Simulation summary

With r2SCAN, we obtain for cubic Mn₄N [Pm3̄m, cubic] ((110) biaxial strain, ε∥ = +3%, ε⊥ = 0) (remark: doubtful) an element-resolved orbital moment for the most magnetic element of 0.002 Bohr magnetons, an E_strain of 17.50 meV per atom and a mean in-plane stress σ∥ (positive = tensile) of 6.792 GPa.
Calculations on D019 WCo₃ (ε_biax = +1.2% in the (0001) plane) with HSE06 yield a DOS near EF (about ±0.2 eV) of 0.331 states/eV per atom, a spin polarization around the Fermi energy of 6.68 % and a maximum atom-resolved spin moment of 1.217 Bohr magnetons.
Calculations on trigonal SrSn₂Te₃ [P3̄m1, trigonal] with r2SCAN yield a hole conductivity effective mass (directional harmonic mean) of 0.174 m_0, a modulus of rigidity (Hill average) of 25.22 GPa, a polycrystalline Young's modulus (Hill) of 62.62 GPa, a c11 of 71.15 GPa and a c12 of 17.96 GPa.
With PBEsol, we obtain for orthorhombic Ti₃TaMn₄ [Fmmm, orthorhombic] a DOS near EF (about ±0.4 eV) of 1.044 states/eV per atom.
With r2SCAN, we obtain for cubic Ti₆PtIn [Pm3̄, cubic] (at a pressure of 1.5 GPa) a DOS near EF (about ±0.2 eV) of 1.057 states/eV per atom.
Calculations on monoclinic PbCd₃S₄ [Pm, monoclinic] with HSE06 yield an electron effective mass m* of 0.29 m_0.
Calculations on Zr5Ru4Co [P4/mmm] (at 12 GPa) with MS0 (remark: doubtful) yield a DOS near EF (about ±0.2 eV) of 0.366 states/eV per atom.
Calculations on tetragonal FeNiCu₂ [I4̄m2, tetragonal] (fixed FePtCu₂ cell) with PBEsol yield a DOS near EF (about ±0.2 eV) of 0.939 states/eV per atom, a mean Fermi speed of 2.507 10⁵ m/s, a spin polarization around the Fermi energy of -65.19 %, a maximum atom-resolved spin moment of 2.913 Bohr magnetons, a magnetocrystalline anisotropy energy E_MCA (positive favors an easy axis) of -0.060 meV per atom and a MCA energy density (+ easy axis, − easy plane) of -0.773 MJ/m³.
With PBEsol, we obtain for orthorhombic Ca₃SiO [Imma, orthorhombic] (ε_biax = -1.5% in the (010) plane) an E_strain of 4.475 meV per atom and a mean in-plane stress σ∥ (positive = tensile) of -2.439 GPa.
Calculations on monoclinic SrTaBr₇ [P2₁/m, monoclinic] with PET-MAD-S 1.6 (machine-learned potential) (remark: without LO-TO splitting) yield an ω_max(Γ) of 280 1/cm.
With M06-2X, we obtain for tetragonal NaLiRaSnSe₄ [I4̄, tetragonal] (remark: doubtful: the result may have an error that comes from the set-up or the analysis) a threshold energy for strong absorption (10 per micrometer) of 5.911 eV, a R(589 nm) of 11.27 %, a RI at 589 nm of 2.011, a RI at 193 nm of 2.683 and an extinction coefficient κ (λ = 193 nm) of 1.188.
Calculations on tetragonal LiCd₂InTe₄ [I4̄2m, tetragonal] with PBEsol yield a c33 of 43.91 GPa, a c44 of 16.69 GPa, a Poisson's ratio (Voigt–Reuss–Hill average) of 0.335, a vL (polycrystal) of 3.010 km s⁻¹, a vt (polycrystal) of 1.498 km s⁻¹ and a Debye characteristic temperature from elastic data of 155.5 K.
Calculations on rhombohedral RbLi₂SbCl₆ [R3̄, rhombohedral] with PBEsol yield a computed band gap Eg of 3.22 eV.
With PBEsol, we obtain for triclinic La₃Y₃PSb₅ [P1, triclinic] a volume of 29.8 Å³ per atom.
Calculations on GaAlP2 [P3m1] (+2% biaxial strain in the (0001) plane) with PET-MAD-S 1.6 (machine-learned potential) yield an E_strain of 9.360 meV per atom and a mean in-plane stress σ∥ (positive = tensile) of 3.566 GPa.
With HSE06, we obtain for monoclinic Ti₂ZrMoS₈ [P2/m, monoclinic] (-0.75% uniaxial strain parallel to [100]) a computed band gap Eg of 0.00 eV.
With PET-OMAD-S (machine-learned potential), we obtain for tetragonal YPd₅Se [P4/mmm, tetragonal] (+1.5% uniaxial strain parallel to [001]) a volume of 16.9 Å³ per atom.
With optPBE-vdW, we obtain for trigonal VPt₄Se₈Te₂ [P3m1, trigonal] a volume of 23.3 Å³ per atom.
Calculations on rhombohedral Li₂SiWO₆ [R3, rhombohedral] with MACE-MPA-0 (machine-learned potential) yield a volume of 10.4 Å³ per atom.
Calculations on HfTiCl6 [Fm-3m] with PBEsol yield a K0 of 45 GPa.
Calculations on orthorhombic LaRhSi₂ [Cmcm, orthorhombic] with vdW-DF3-opt2 yield a DOS near EF (about ±0.2 eV) of 0.551 states/eV per atom.
Calculations on cubic ordered PuAs₀.₇₅P₀.₂₅ [Pm3̄m, cubic] (ε_biax = +0.5% in the (001) plane) with r2SCAN yield a volume of 25.5 Å³ per atom.
With SOGGA, we obtain for NiGa3 [P42/mnm] a formation energy from the elements of -0.25 eV/atom.
With HSE06, we obtain for tetragonal Zr₂FeIr₂CoAl₂ [P4̄m2, tetragonal] (fixed Ti₂FeIr₂CoAl₂ cell) a DOS near EF (about ±0.2 eV) of 0.102 states/eV per atom, a spin polarization around the Fermi energy of 100 % and a maximum atom-resolved spin moment of 1.493 Bohr magnetons.